DFT results

At the r2SCAN level, ZnAl2SiO6 in P4/mmm shows a volume of 9.5 Å³/atom. According to PBE, ScTaGe4 in F222 has a density of states within about 0.2 eV of the Fermi level of 0.352 states/eV per atom.